According to rev-vdW-DF2, CH₃NH₂* → CH₃NH* + H* on the Al-terminated NiAl(100) surface has a breaking N-H bond distance at the TS of 1.52 Å, a modulus of the imaginary harmonic frequency of the transition structure on a rigid slab of 1216 cm-1, a q_Bader(ads) at the TS of -0.91 e and an E_ZPE(TS) − E_ZPE(IS) of -0.24 eV.